Simulation summary

Formula	System	Theory	Remark	Result
interstitial oxygen close to the interface of m-HfO2(001) with amorphous SiO2	2.1 Å into the monoclinic HfO2 from interface 1, bonded to 1 O at charge +2, bonded to 1 Hf + 2 Si at charge -2, Fermi level at the VBM of monoclinic HfO2, against O2 molecules	HISS	one site in one model; not checked against measurements	formation energy, charge state -1 3.93 eV
homogeneous gas reaction in which Ti(CH3)Br3 and Al(CH3)3 swap ligands to yield Ti(CH3)2Br2 and Al(CH3)2Br	-	r2SCAN-D4//ωB97X-D3(BJ)	not checked against measurements	enthalpy of reaction at 298 K 9.0 kJ/mol
silicon(IV) oxide	Si knock-on, low-quartz structure, supercell of 180 atoms at 0 K, struck atom bound to 4 O and launched with 32.6 eV along [-0.41 0.18 0.24 -1], 51° from the vector to a bonded atom, O at forward distance 1.1 Å and lateral offset 1.2 Å, one simulation	r2SCAN molecular dynamics	-	number of oxygen vacancies remaining 0.00; number of silicon vacancies remaining 0.00; final count of defect atoms (interstitials + shifted atoms + antisites) 8; number of same-species replacements 0.00; final PKA displacement 2.8 angstrom
adsorbate-free Ni(111)	reaction H2 → H* + H* (dissociative adsorption), 0.83 nm² simulation cell	rev-vdW-DF2//r2SCAN+rVV10	r2SCAN+rVV10 missed its lab check on barriers	E_a from the adsorbed state 0.07 eV; relative energy of the transition state (zero = separated reactants) -0.17 eV; energy barrier of the reverse step 0.89 eV; overall kinetic barrier (largest cumulative energy climb between any state and a later one) 0.07 eV